{"compound": "a-In–Ga–Zn–O with cation ratio In:Ga:Zn = 5:1:3", "system": "In atom (bonded to 5 O; 3.33 Å from the defect) at an O vacancy (charge +2; the missing O was bonded to 2 In and 2 Zn; nearest metals In at 2.4 Å, Zn at 2.5 Å, Zn at 2.5 Å, In at 2.7 Å and Zn at 3.0 Å)", "method": "LAK on r2SCAN geometries", "remark": "such values missed their lab check, which had only other elements; a learned potential made the glass", "¹¹⁵In C_Q [MHz]": 242}
{"compound": "aqueous oxidation of the Si-H bond of SiH(SiH3)2-H (a cluster model of silicon) by H2O2 with H3O⁺", "system": "microsolvated by 3 additional waters, 1 M etchant with its components preassociated, oxidation in a single step", "method": "PBE0-D3(BJ)/SMD//B3LYP-D4", "remark": "this method missed its lab check; the change with temperature is unreliable", "decadic logarithm of the Eyring–Polanyi rate per bond in s⁻¹ at 80 °C with the pre-formed etchant complex at 1 mol dm⁻³": -6.0}